When a Zn atom (bonded to 4 O; 2.95 Å from the defect) at an O vacancy (charge +2; the missing O was bonded to 2 In and 2 Zn; nearest metals In at 2.2 Å, In at 2.4 Å, Zn at 2.7 Å, Zn at 2.9 Å and Zn at 3.1 Å) in InGaZnO$_4$ (amorphous, quench rate = 270 K/ps) is calculated with r²SCAN (remark: such values missed their lab check; a learned potential made the glass), the electric quadrupole interaction constant C_Q(⁶⁷Zn) is 24.1 MHz and the asymmetry η$_Q$ of the quadrupole coupling tensor is 0.42.